DFT results

Task: estimate the PBEsol result for zirconium cobalt boride (ZrCo₃B) (Pm3̄m).
Answer: lowest Γ-point phonon frequency excluding acoustic modes (imaginary reported as negative) 125.4 cm^-1

Task: estimate the PBEsol result for indium aluminum telluride (InAlTe₂) (I4/mcm).
Answer: K0 29 GPa